| Crystal | Space group | Case | Functional | Remark | Result |
|---|---|---|---|---|---|
| monoclinic HfO2 | P21/c | substitutional titanium impurity at the hafnium site neighboring nitrogen at an interstitial site, overall spin moment 0 μB when the defect charge is -1, 1 μB when it is -2, metastable arrangement when it is -1 | DD-r2SCAN | one charge is never the lowest (negative U); such values missed their lab check | vertical PL energy, conduction band electron captured by the defect at q = -1 1.24 eV; vertical optical ionization energy, electron to the conduction band, initial charge state -2 3.20 eV |
| Si | - | substitutional gallium atom neighboring iron at an interstitial site, total spin moment of 4 μB in the +1 charge state and 3 μB in the 0 charge state | HISS | such values missed their lab check | vertical PL energy, conduction band electron captured by the defect at q = +1 0.98 eV; vertical optical ionization energy, electron to the conduction band, initial charge state 0 1.16 eV; vertical emission energy for radiative hole capture at charge state 0 0.26 eV; optical ionization energy (vertical) for hole detrapping from charge +1 0.44 eV |
| anatase TiO2 | I41/amd | Zn on Ti's site, net spin 2 μB at charge +2 and 1 μB at charge +1 | HSE06 | the same atoms are lower as another defect; such energies were too low in their lab check | vertical PL energy, conduction band electron captured by the defect at q = +2 1.64 eV |
| C | Fd-3m | Be on C's site next to O on C's site, net spin 1 μB at charge +1 and 0 μB at charge 0 | DD-r2SCAN | such values missed their lab check | vertical PL energy, conduction band electron captured by the defect at q = +1 4.70 eV; vertical optical ionization energy, electron to the conduction band, initial charge state 0 5.36 eV; vertical emission energy for radiative hole capture at charge state 0 0.23 eV; optical ionization energy (vertical) for hole detrapping from charge +1 0.89 eV |